Calculated properties

Compound & Symmetry & System & Functional & Remark & Share of antisites at 1000 K by a learned potential's cluster expansion, scaled to DFT [%] & Ordering energy by a learned potential's cluster expansion, scaled to DFT [meV per atom] \\
\hline
ZrSc8N6 & R-3, rhombohedral & pair: Sc Zr & PET-MAD, in a cluster expansion on structures that the potential relaxed and DFT didn't & not scaled to DFT & 85.3 & 2 \\